DFT results

Formula; Space group; System; Functional; Remark; net magnetization [μB per atom]; lab value
CuZnSn2O6; R3; -; HSE06; -; 0.1; -
Cr5S4; I4/m; -; PBEsol; not the ground state; 0.2; -
Cu2Sb-type MnAlGe; P4/nmm; ε_biax = -1% in the (110) plane; HSE06; -; 1.2; unstrained MnAlGe (Cu2Sb type, P4/nmm): saturation moment per atom 0.567 μB (spontaneous moment)
CrHfAs2; P-3m1; ε_biax = -1% in the (0001) plane; HSE06; -; 0.0; -
TaCo3; Fmmm; -; PBEsol+SOC; -; 0.6; -
CrSbF6; R-3; -; rev-vdW-DF2+U; -; 0.4; -
Sc3TiIn4; I4/mmm; -; HSE06; -; 0.4; -
VRuPtAu; Pmmm; -; OFR2; doubtful; 0.1; -
MgCuF4; P21/c; -; PBEsol; -; 0.2; -
LaTi2Ga2; I4/mmm; -; PBEsol; -; 0.3; -
PrScPt2Zn; F222; -; PBEsol+U; -; 0.4; -
MnGa4; Im-3m; at 8 gigapascals; r2SCAN; -; 0.0; -
ScPt2Ni; Cmmm; -; r²SCAN+rVV10; -; 0.2; -
Pt2NiGa; P4/mmm; [001]–[100] shear strain: +6.75%; HSE06; doubtful: the cells may be in different spin or electronic states, so their differences needn't come from the stated change; 0.3; -
NbCoNiAl; F-43m; at 1.5 gigapascals; r2SCAN; -; 0.4; -
Rh2Fe3; I4/mmm; -; r2SCAN; -; 2.3; Fe0.6Rh0.4 (alloy): saturation moment per atom 2.26 μB (0 K)
TiCrNiAl; F-43m; +2.4% uniaxial strain along [001]; LAK; -; 1.3; -
CoPdNi4; Cmmm; -; WC; -; 0.8; -
Mo2Co3Pt; P-6m2; -; r2SCAN; -; 0.7; -
Sc2MnAuC; P4/mmm; at 4 gigapascals; r²SCAN+rVV10; not the ground state; 0.6; -
RbVI6; C2/m; -; WC; -; 0.1; -
AuNi2Zn; I-4m2; using the AuCu2Zn cell parameters; r2SCAN; -; 0.2; -
KOsF6; R-3; -; PBEsol; -; 0.4; -
CoNi2Al; R-3m; using the CoNi2Cu cell parameters; r²SCAN+rVV10; -; 0.7; -